Computed values

ωB97X-D3(BJ) run on gas-phase association complex of MoCl5 and cyclo-(OSiH2OSiH2) preceding formation of Mo(OSiH2OSiH2Cl)Cl4, doublet; second reactant: a molecular model of a siloxane ring of two Si; surface modeled: silica finished: r_Mo–Cl (bond cleaved in the reaction) = 2.31 Å, Mayer bond order of the reaction's scissile Mo–Cl bond = 1.03, r_Si–O (bond cleaved in the reaction) = 1.71 Å, Mayer bond order of the reaction's scissile Si–O bond = 0.81, Mo-O internuclear distance for the bond formed in going from reactants to products = 2.15 Å, Mayer bond order of the Mo–O bond formed in the reaction = 0.29
r²SCAN run on a-Ga-Zn-O (cation ratio Ga:Zn = 2:1), O atom (bonded to 2 Ga and 1 Zn; 2.84 Å from the defect) at an O vacancy holding one H (charge +1; as H on metal; the missing O was bonded to 3 Ga; nearest metals Ga at 1.8 Å, Ga at 2.0 Å, Ga at 2.3 Å, Zn at 3.2 Å and Ga at 3.3 Å) (remark: such values missed their lab check; a learned potential made the glass) finished: C_Q (e²qQ/h) of ¹⁷O = 4.32 MHz, EFG asymmetry parameter η = 0.74
r²SCAN run on reduced-density amorphous InGaZnO4 (ρ = 5.53 g cm⁻³), Ga atom (bonded to 4 O at 1.81 to 1.93 Å), pristine, quenched model 3 (remark: such values missed their lab check; a learned potential made the glass) finished: C_Q(⁷¹Ga) = -24.1 MHz, EFG asymmetry parameter η = 0.47
r²SCAN + a Boltzmann size-effect model run on 211 MAX phase Nb2AlC, (11-20) single crystal, in-plane transport perpendicular to [1-100], fully diffuse surface scattering (p = 0) (remark: not checked against measurements; its bulk resistivity comes from a calculation that missed its lab check) finished: square-wire resistivity at 295 K and 5 nm linewidth = 154 μΩ-cm, square-wire resistivity at 295 K and 10 nm linewidth = 107 μΩ-cm, square-wire resistivity at 295 K and 20 nm linewidth = 82.4 μΩ-cm
PBEsol on rescaled r²SCAN geometries run on TaP in I4_1md, freestanding 1.09-nm-thick (112)-oriented thin film, 10 atomic planes, top and bottom surfaces differ, upper one terminated by Ta (remark: this method missed its lab check on elements' work functions) finished: work function Φ averaged over both faces = 4.21 eV
PBEsol ΔSCF on HSE06 geometries run on m-HfO2(001) on a-SiO2, O atom (bonded to 1 Si at 1.71 Å and 2 Hf at 2.07 to 2.16 Å; 3.0 Å from the defect's centre; 0.2 Å into the monoclinic HfO2 from the interface) at interstitial H (charge +1; 2.2 Å into the amorphous SiO2 from the interface) in a stack (remark: atoms' shifts narrowly missed their lab check; one small model of the interface; includes a wider rearrangement of the stack) finished: O 1s core-level shift relative to the mean binding energy inside the defect-free monoclinic HfO2 = 1.15 eV, O 1s initial-state BE shift relative to the average for atoms inside pristine monoclinic HfO2 = 0.64 eV, final-state component of the O 1s CLS vs. the mean line in the interior of pristine m-HfO2 = 0.51 eV
optB88-vdW//rev-vdW-DF2 run on CH3I on Al/Ir-terminated IrAl(110) (remark: the same calculation in rev-vdW-DF2 missed its lab check on binding energies) finished: free energy of adsorption with harmonic vibrational contributions at 200 °C and 10 Pa = 0.24 eV, free energy of adsorption with harmonic vibrational contributions at 300 °C and 10 Pa = 0.46 eV, free energy of adsorption with harmonic vibrational contributions at 400 °C and 10 Pa = 0.68 eV
RPBE//rev-vdW-DF2 run on CH3NH2* on Si-terminated C54-TiSi2(111) (remark: the same calculation in rev-vdW-DF2 missed its lab check) finished: chemisorption or physisorption energy (negative if bound) = -0.23 eV, ΔE_form with CH4, NH3 and H2 gases as the energy reference = 0.93 eV
CCSD(T)//ωB97X-D3(BJ) run on dissociative electron attachment to gas-phase SiFCl2I yielding I⁻ and SiFCl2 (remark: not checked against measurements) finished: minimum energy thermochemically required for the reaction at 0 K = 0.23 eV
LAK + Landauer transport run on fcc Rh(001) / fcc Ir(001) interface, ordered bottom → top, strained ≤0.6%, close-packed directions in parallel (remark: the same calculation in r2SCAN missed its lab check; an idealized interface) finished: RA product = 0.0839 fΩ m², average reflection probability R for electrons incident from the lower Rh side = 22.1 %, ⟨R⟩ for electrons impinging from the top Ir lead = 8.77 %, specific Landauer conductance (per unit area) = 1.842 ×10¹⁵ S/m²
DD-PBE0 run on H interstitial in amorphous In-Ga-Zn-O (In:Ga:Zn = 5:1:6), avg. over sites (remark: a learned potential made the glass; leaves out levels buried in the valence band, so may be too shallow) finished: filled Kohn-Sham defect level of H relative to the conduction band minimum (CBM) in the -1 charge state = -2.44 eV
vdW-DF2 run on Ta(NtBu)(NEt2)3 adsorbed on bare W(110), intact molecule, surface coverage 0.67 nm^-2 (remark: the same calculation in r2SCAN+rVV10 missed its lab check) finished: E_slab+ads − E_slab − E_ads,free = -0.37 eV
transition-state theory on rev-vdW-DF2//r²SCAN+rVV10 run on amorphous SiO2 film surface with an areal OH density of 4.1/nm², (1,3-cyclohexadiene)(p-cymene)ruthenium adsorbed on a full inhibitor layer of acetic acid (bound by AcOH + OH* → C2H3O2* + H2O; 3.4 per nm²), less one molecule per cell,, 1.45 nm² surface unit cell, gas-phase pressure of 10 Pa (remark: not checked against measurements; one patch of a glass that a learned potential made; the slab has a lower form; with estimated vibrations) finished: log10 of the fractional coverage of physisorbed or chemisorbed intact molecules in equilibrium with the gas at 250 °C, not counting reactions = -7.8
RPBE run on Ir4/Mo(110), lowest-energy isomer identified, without surface reaction (remark: the same calculation in r2SCAN+rVV10 missed its lab check) finished: energy gain per atom on clustering of isolated adatoms (positive if clustering is favorable) = 0.12 eV, reaction energy for cluster(N) → cluster(N−1) + isolated adatom, all adsorbed = 0.28 eV, E/atom above the bulk metal = -0.28 eV, E_b/n relative to isolated gas-phase atoms (positive = bound) = 6.81 eV, energy required to break up into separate 2- and 2-atom clusters on the surface = 0.54 eV
r²SCAN+rVV10 run on wurtzite Al0.75Sc0.25N with Zn on 2.08% of the cation sites and O on 2.08% of the anion sites, fully relaxed, single Al35Sc12ZnN47O SQS (remark: this method missed its lab check) finished: ε_∞ perpendicular to c = 4.80, ε_∞ parallel to c = 4.99
harmonic transition-state theory on rev-vdW-DF2 run on I atom transfer from adsorbed SiF3I to the Si-terminated NbSi2(10-12) surface, leaving SiF3* (remark: this method missed its lab check on barriers) finished: log10 of the rate constant of the forward reaction in s⁻¹ at 200 °C = 11.0, log10 of the rate constant of the forward reaction in s⁻¹ at 300 °C = 11.2, log10 of the rate constant of the forward reaction in s⁻¹ at 400 °C = 11.4, lg(k_rev/s⁻¹) at 300 °C, site-normalised, unit coverages = -0.5, reactive sticking coefficient at 300 °C (log10) = -2.2
ωB97M-V/SMD//B3LYP-D4 run on the aqueous cleavage of the Si-Si bond of SiH2(SiH3)-SiH3 (a cluster model of silicon) by F⁻, 1 further explicit water, etchant at 1 mol/L, associative path (remark: this method missed its lab check; no saddle was found, so a constrained structure stands in for it; with so few waters the separated reactants lie too high, so the etchant seems too reactive) finished: electronic energy at the third saddle point (forming Si···O bond) with the separated reactants taken as zero = 21.3 kJ mol⁻¹
B2GP-PLYP-D3(BJ)//ωB97X-D3(BJ) run on dissociative electron attachment to gas-phase SOBr yielding Br⁻ and SO (remark: not checked against measurements) finished: minimum energy thermochemically required for the reaction at 0 K = -1.54 eV
binary-encounter-Bethe (BEB) theory on Hartree-Fock orbitals with an ωB97M-V threshold run on gaseous Al(SiMe3)Cl, name: chloro(trimethylsilyl)aluminium (remark: not checked against measurements) finished: electron-impact total ionization cross section (TICS) at 50 eV = 18.2 Å², electron-impact total ionization cross section (TICS) at 70 eV = 18.7 Å², electron-impact total ionization cross section (TICS) at 100 eV = 17.6 Å², electron-impact total ionization cross section (TICS) at 200 eV = 13.4 Å², electron-impact total ionization cross section (TICS) at 500 eV = 7.56 Å², electron-impact total ionization cross section (TICS) at 1000 eV = 4.52 Å²
DD-r²SCAN run on 4H-SiC, v_C-Ti_Si complex, C_h–Si_k site pair, total magnetization 0 μ_B (q = +2) and 1 μ_B (q = +1) (remark: such values missed their lab check) finished: structural relaxation energy of the q = +2 state from the atomic positions of the q = +1 state = 0.45 eV, electron–phonon coupling strength (Huang–Rhys factor) in charge state +2, from the geometry of charge state +1 = 9.6, accepting-mode phonon energy ħΩ for charge state +2, along the +2/+1 configuration coordinate = 41 meV, structural relaxation energy of the q = +1 state from the atomic positions of the q = +2 state = 0.44 eV, electron–phonon coupling strength (Huang–Rhys factor) in charge state +1, from the geometry of charge state +2 = 9.4, accepting-mode phonon energy ħΩ for charge state +1, along the +2/+1 configuration coordinate = 41 meV
r²SCAN+rVV10 on rescaled rev-vdW-DF2 geometries run on F in place of one Ni atom 0.7 Å below the Ni-terminated δ-Ni2Si(100) surface, axes b < a < c, F relaxes off the site (remark: the same calculation in rev-vdW-DF2 missed its lab check on pure metals) finished: impurity segregation energy, E(this site) − E(same site type 3.8 Å deep) = -3.17 eV
rev-vdW-DF2 run on reaction IrCp(CO)2(g) + 5/4 NH3(g) → Ir(s) + 3/4 CpH(g) + 5/4 HCN(g) + 2 CO(g) + 3/2 H2(g) (remark: this method missed its lab check, putting depositions too far uphill) finished: reaction energy without zero-point or thermal corrections = 3.68 eV, ΔG at 200 °C with each gas at 1 bar = 1.00 eV, ΔG at 300 °C with each gas at 1 bar = 0.55 eV, ΔG at 400 °C with each gas at 1 bar = 0.09 eV
r²SCAN run on V_N defect in the TaN(001)–m-HfO2(001)–TaN(001) sandwich, within the electrode, d = 4.2 Å from interface 1, site with 6 Ta bonds, 7.5×10¹³ cm^-2 (remark: one site in one model) finished: shortest Ta–Ta interatomic distance across the vacancy = 2.84 Å
a mean-field microkinetic model on r²SCAN+rVV10//rev-vdW-DF2 (worse than guessing on published processes) run on thermal ALD cycle MoI4 → purge → SiH4 → purge → H2 → purge for Mo3Si on the Si-terminated (110) surface of Mo3Si, doses: 10 Pa for 2 s then 100 Pa for 10 s then 100 Pa for 10 s, with 5 s purges (remark: this model missed its lab check; growth from the precursor alone may be false; some by-products' volatility is assumed; self-limited growth, off the film's composition; the amount may depend on the film's assumed reach) finished: net per-cycle Mo growth at 200 °C = 15 atoms/nm², net per-cycle Si growth at 200 °C = 30 atoms/nm²
ωB97M-V//ωB97X-D3(BJ) run on gas-phase dissociative ionization e⁻ + ZrCp(OH) → ZrCp + OH⁺ + 2 e⁻ (remark: not checked against measurements; a ground state's spin is unsure) finished: minimum energy thermochemically required for the reaction at 0 K = 18.65 eV
r²SCAN-D4//ωB97X-D3(BJ) run on BOBr → BBr + O (gas phase) (remark: not checked against measurements) finished: bond dissociation energy D_0 = 8.47 eV
BEEF-vdW on rev-vdW-DF2 geometries run on bare (111)-oriented copper surface, ordered monolayer of the thiol C6H6S (R-SH → RS* + ½ H2, R = phenyl), 1-molecule cell, 3.64 molecules/nm² (remark: this kind of calculation missed its lab check; without the metal adatoms that real thiolates bind; such changes were mostly too negative) finished: overlayer-induced change in work function ΔW = -0.84 eV
r²SCAN run on h-BN, H_i-B_N complex, at the measured lattice, charge +1, Cs symmetry, atom: the defect's H, with 2 B as neighbours finished: largest wavenumber from the one-atom partial Hessian (rest of the lattice frozen) = 2044 cm^-1, ν̃_E (intermediate-stiffness axis, all other atoms fixed) = 1856 cm^-1, Einstein wavenumber along the softest principal axis (all other atoms fixed) = 708 cm^-1
RPBE run on Si in Fd-3m, ordered alloy formed by replacing 1 out of every 2 Si atoms with Ge, cell formula SiGe, SG F-43m, charge 0, shear plane (111), shear direction [11-2], other σ_ij = 0 finished: true stress in shear at 21% strain = 6.25 GPa, true stress in shear at 24.5% strain = 6.42 GPa, true stress in shear at 28% strain = 6.51 GPa, true stress in shear at 29.9% strain = 6.55 GPa, true stress in shear at 31.5% strain = 6.53 GPa, true stress in shear at 33.2% strain = 6.41 GPa
r²SCAN with semicore states run on a-In-Ga-O (cation ratio In:Ga = 3:1), In atom (bonded to 6 O at 2.07 to 2.52 Å), pristine, quenched model 2 (remark: such values missed their lab check, which had only other elements; a learned potential made the glass; the sign means little, as η is near 1) finished: QCC C_Q for In-115 = 305 MHz
ωB97X-D3(BJ) run on gas-phase Si2H6 activation by Ru(CO)3 through oxidative addition to yield Ru(SiH3)2(CO)3 finished: internuclear distance R(Si–Si) of the broken bond in the product structure = 3.16 Å, MBO(Si···Si) in the product, broken bond = 0.06, Ru-Si distance (shorter new bond in the product) = 2.33 Å, Ru-Si Mayer bond order (shorter new bond in the product) = 0.95, Ru-Si distance (longer new bond in the product) = 2.43 Å, Ru-Si Mayer bond order (longer new bond in the product) = 0.80
PBEsol ΔSCF on HSE06 geometries run on Si(001)/SiO2/Hf0.5Zr0.5O2 stack, O atom (bonded to 1 Si at 1.60 Å and 1 Hf at 1.99 Å with an angle of 131°; 1.7 Å into the amorphous SiO2 from the SiO2/Hf0.5Zr0.5O2 interface nearest the channel's lower face) in a stack (remark: atoms' shifts narrowly missed their lab check; one small model of the interface) finished: ΔBE(O 1s) vs. the interior mean of the a-SiO2 on the channel's top surface = -1.39 eV, initial-state term of the O 1s XPS chemical shift, measured from the mean peak position within the amorphous SiO2 layer on the upper channel surface = -0.78 eV, total minus initial-state O 1s core-level shift, both relative to the mean line inside the amorphous SiO2 on the channel's upper face = -0.61 eV